formula	space group	case	method	remark	highest Γ-point phonon frequency [cm-1]
Ba2TlSbO6	I4/m	at 12 GPa	PET-OMAD-S (machine-learned potential)	without LO-TO splitting	756
HfMg2O4	Fd-3m	at 4 GPa	r2SCAN meta-GGA	without LO-TO splitting	816
Sc2PBi	P63/mmc	at 0.5 GPa	r2SCAN meta-GGA	without LO-TO splitting	302
ordered ScTe0.5Se1.5	P1	-1.5% biaxial strain in the (010) plane	PET-OMat-S (machine-learned potential)	without LO-TO splitting	277